First-principles data

Within r2SCAN+rVV10, Ba4CaTl2Sb (I4/mcm) is found to have a largest atomic moment of 0.14 μB, a magnetisation of 0.04 T, a size of the spin polarisation at Fermi level of 99 % and a lead of parallel spins over the best other order of 61.4 meV per magnetic atom.
intermetallic Mg₂MnGa₃ (Cmcm) was studied in r2SCAN, where its largest atomic moment equals 3.17 μB, its magnetisation equals 0.00 T, its size of the spin polarisation at Fermi level equals 0.0 % and its lead of parallel spins over the best other order equals -54 meV per magnetic atom.
barium bismuth iron oxide (Ba₂BiFeO₆) (Fm-3m) was studied in r2SCAN+U, where its largest atomic moment equals 3.93 μB, its magnetisation equals 0.00 T and its lead of parallel spins over the best other order equals -127 meV per magnetic atom.
Within r2SCAN, Heusler Co₂MnSb (Fm-3m) is found to have a largest atomic moment of 3.60 μB, a magnetisation of 1.31 T, a size of the spin polarisation at Fermi level of 100 % and a lead of parallel spins over the best other order of 210 meV per magnetic atom.